First-principles data

## Nb diffusion along the Σ5 (210)[001] symmetric tilt grain boundary in fcc Rh
DFT (PBEsol) results
remark: the same calculation in r2SCAN missed its lab check
activation energy for diffusion along [001] (including any defect formation energy): 2.33 eV
activation energy for diffusion along [1-20] (including any defect formation energy): 2.65 eV
activation energy in the easiest direction minus the bulk value: -1.70 eV
lowest grain-boundary diffusion activation energy relative to bulk, including the segregation energy: -1.87 eV

## Re diffusion along the coincidence interface between Mo (110) and the (0001) face of β-Si3N4, lattices matched 15:2 by surface cells, in-plane rotation 19.5°, Si3N4 lattice strained to fit by 3.6% and 1.5%
r2SCAN meta-GGA results
remark: this method missed its lab check; an idealized interface
activation energy for diffusion along [-111] (including any defect formation energy): 4.11 eV
activation energy for diffusion along [1-12] (including any defect formation energy): 4.11 eV
activation energy in the easiest direction minus the bulk value: -0.47 eV
lowest grain-boundary diffusion activation energy relative to bulk, including the segregation energy: -0.91 eV

## titanium diffusion in bulk face-centered cubic copper
r2SCAN meta-GGA results
remark: this method missed its lab check
total activation energy for diffusion: 1.87 eV

## titanium diffusion in the Ir lattice
RPBE results
remark: the same calculation in r2SCAN missed its lab check
total activation energy for diffusion: 4.16 eV

## B diffusion along the Σ7 (21-30)[0001] symmetric tilt grain boundary in hcp Ru
DFT (PBEsol) results
remark: the same calculation in r2SCAN missed its lab check
activation energy for diffusion along [0001] (including any defect formation energy): 1.24 eV
activation energy for diffusion along [4-510] (including any defect formation energy): 2.46 eV
activation energy in the easiest direction minus the bulk value: -0.57 eV
lowest grain-boundary diffusion activation energy relative to bulk, including the segregation energy: -2.65 eV

## W diffusion along the coincidence interface of Ru(0001) with two sheets of graphene, near-coincidence match of 13:16 surface cells, in-plane rotation 13.9°, misfit accommodated by straining graphene -1% and -1%
RPBE+D4 results
remark: the same calculation in r2SCAN missed its lab check; an idealized interface; its electronic state is unsure; its dispersion energy is unsure
activation energy for diffusion along [2-1-10] (including any defect formation energy): 4.11 eV
activation energy for diffusion along [01-10] (including any defect formation energy): 4.11 eV
activation energy in the easiest direction minus the bulk value: -1.61 eV
lowest grain-boundary diffusion activation energy relative to bulk, including the segregation energy: -1.99 eV

## Ru self-diffusion along the coincidence interface of Ru(0001) with N-terminated TiN(111), lattices matched 16:13 by surface cells, in-plane rotation 13.9°, TiN lattice strained to fit by 0.3% and 0.3%
DFT (PBEsol) results
remark: the same calculation in r2SCAN missed its lab check; an idealized interface
activation energy for diffusion along [2-1-10] (including any defect formation energy): 3.53 eV
activation energy for diffusion along [01-10] (including any defect formation energy): 3.53 eV
activation energy in the easiest direction minus the bulk value: -2.04 eV

## C diffusion along the coincidence interface of Rh(111) with N-terminated WC-type TaN(0001), matched at 16:13 surface cells, rotated by 13.9°, TaN strained by 1.5% and 1.5%
RPBE results
remark: the same calculation in r2SCAN missed its lab check; an idealized interface
activation energy for diffusion along [-101] (including any defect formation energy): 1.42 eV
activation energy for diffusion along [1-21] (including any defect formation energy): 1.42 eV
activation energy in the easiest direction minus the bulk value: -0.12 eV
lowest grain-boundary diffusion activation energy relative to bulk, including the segregation energy: -0.49 eV

## Si diffusion along the coincidence interface of Ir(111) with Si-terminated 3C-SiC(111), matched at 4:3 surface cells, rotated by 30°, SiC strained by 1.9% and 1.9%
DFT (PBEsol) results
remark: the same calculation in r2SCAN missed its lab check; an idealized interface
activation energy for diffusion along [-101] (including any defect formation energy): 3.55 eV
activation energy for diffusion along [1-21] (including any defect formation energy): 3.55 eV
activation energy in the easiest direction minus the bulk value: -0.06 eV
lowest grain-boundary diffusion activation energy relative to bulk, including the segregation energy: -0.54 eV

## GB diffusion of P in bcc Mo (along the Σ5(310)[001] STGB)
DFT (PBEsol) results
remark: the same calculation in r2SCAN missed its lab check
activation energy for diffusion along [001] (including any defect formation energy): 1.66 eV
activation energy for diffusion along [1-30] (including any defect formation energy): 1.66 eV
activation energy in the easiest direction minus the bulk value: -2.24 eV
lowest grain-boundary diffusion activation energy relative to bulk, including the segregation energy: -3.70 eV

## H diffusion along the coincidence interface of Rh(111) with bcc Ta(110), 6:5 surface unit cells, twist angle 19.5°, in-plane strain in Ta of -0.4% and -2.4%
DFT (PBEsol) results
remark: the same calculation in r2SCAN missed its lab check; an idealized interface; metastable, as the host can rebuild around the defect; the defect probably lies lower away from the interface
activation energy for diffusion along [-101] (including any defect formation energy): 0.53 eV
activation energy for diffusion along [1-21] (including any defect formation energy): 0.53 eV
activation energy in the easiest direction minus the bulk value: 0.04 eV
lowest grain-boundary diffusion activation energy relative to bulk, including the segregation energy: -0.08 eV

## Ti diffusion along the Σ11 (332)[1-10] symmetric tilt grain boundary in fcc Al
r2SCAN meta-GGA results
remark: this method missed its lab check
activation energy for diffusion along [1-10] (including any defect formation energy): 1.71 eV
activation energy for diffusion along [11-3] (including any defect formation energy): 2.13 eV